| Formula | System | Functional | Remark | Result |
|---|---|---|---|---|
| OH-terminated m-HfO2(-111) (terminal OH: 2.3 nm⁻², bridging OH: 2.3 nm⁻²) | Al atom (in C3H8AlO2; bonded to 2 O, and to 2 O of the surface) of the adsorbed product of the step O-AlMe(OiPr)* + H2O → O-Al(OH)(OiPr)* + CH4 (earlier: AlMe2(OiPr) monomer binds at O-H and loses Me as CH4), coverage 0.76 per nm² | PBEsol ΔSCF on r2SCAN+rVV10 geometries | its lab check passed, but had no case like this; its calibration, in a metal, may not carry over; the product may have lower forms | Al 2p3/2 core ionization energy (relative to the vacuum level of the surface with no adsorbate, calibrated using one experimental peak) 78.80 eV |
| clean Al(111) surface | surface Al atom (bonded to 6 Al, and to N of the adsorbate; 0.6 Å above the adsorbate-free surface's top heavy atom; one of 2 alike) beside intact adsorbed Ti(NMe2)4, coverage 0.91 per nm² | PBEsol ΔSCF on r2SCAN+rVV10 geometries | its lab check passed, but had no case like this; partly dissociated, with a bond stretched by over 18% | EB(Al 2p3/2) (EF = 0, calibrated to one experimental line) 72.93 eV; binding energy offset of the aluminum 2p3/2 photoemission peak from the substrate's own peak 0.29 eV |